DFT results

Within rev-vdW-DF2, Ti(NH2)Cl/TiN(100) with mixed N/Ti termination is found to have a N–H bond length in the adsorbate of 1.02 Å.